First-principles data

Calculations on the recoil ejection of O from the surface of rearranged form of fluorinated wurtzite ZnO(10-10), with F (kick along the outward normal to the O atom, which has 4 O-Zn bonds to the surface and lies 1.75 Å below the highest atom, 1.34 nm² cell at 0 K, one trajectory after a recoil of 7.915 eV) with r2SCAN molecular dynamics yield a force on oxygen directed back towards the surface at 73.95 fs of 0.23 eV/Å and a force on oxygen directed back towards the surface at 94.95 fs of 0.15 eV/Å.